Simulation summary

formula; space group; case; method; remark; result
Sc2SSe2; C2/m; -; r²SCAN+D3(BJ); doubtful; electron effective mass 0.42 mₑ
AuTa; Cmme; -; WC; -; wavenumber of the lowest-lying optical phonon at the Brillouin zone centre (negative if imaginary) 58.92 1/cm
Rh6AlSi4; P-6m2; -; DFT-PBEsol; -; "C33 268.9 GPa; C44 95.27 GPa; VRH Poisson's ratio 0.349; longitudinal wave velocity of the polycrystalline aggregate 6.247 km/s; transverse elastic wave velocity in the polycrystal 3.009 km/s; Debye temperature derived from elastic moduli 420.5 K"
Nb2Ta4C5N; Cm; -; SevenNet-l3i5 (machine-learned potential); -; "Voigt–Reuss–Hill shear modulus 146.7 GPa; Hill Young's modulus EH 377.4 GPa; maximum zone-centre phonon frequency ω_max of the modelled cell 673.4 1/cm; mixing enthalpy with respect to Amm2 Ta2NbN3 and Amm2 Ta2NbC3 8.661 meV/atom; VRH Poisson's ratio 0.286; longitudinal wave velocity of the polycrystalline aggregate 6.469 km/s"
CaMg2NBi; P4/mmm; -; r²SCAN+D3(BJ); -; formation energy per atom -0.85 eV per atom
Ga2At3; I41/amd; +1.5% biaxial strain in the (110) plane, other dimensions held; hybrid DFT (HSE06); -; calculated band gap 0.00 eV
Y4ScAl5; P4/mmm; -; PET-OMat-S (machine-learned potential); -; formation energy per atom -0.43 eV per atom
InGa4As3Sb2; R3m; -; SevenNet-l3i5 (machine-learned potential); without LO-TO splitting; highest Γ-point phonon frequency 227 1/cm